crystal  space group  case  method  calculated bandgap [eV]
tetragonal VPt  P4/nmm  -  LDA+SOC  0.0
orthorhombic BaAu  Pnma  uniaxial strain ε = -0.75% along [010]  LDA  0.0